Simulation summary

1. LaAu [P6₃/mmc, No. 194]: DFT (PBEsol) volume 29.1 Å³/atom
2. Ir₈Ge [I4/mmm, No. 139], +3% (110) biaxial strain: GFN1-xTB (tight binding) volume 14.5 Å³/atom
3. Ru₂CoPt₄Cu [P4/mmm, No. 123]: DFT (PBEsol) (remark: doubtful) E_MCA (positive: easy axis, negative: easy plane) -0.228 meV per atom, uniaxial magnetocrystalline anisotropy constant Ku (positive for easy axis) -2.667 MJ/m³
4. Sn3Si2 [R-3m], -1% biaxial strain in the (0001) plane: DFT (r2SCAN) volume 28.3 Å³/atom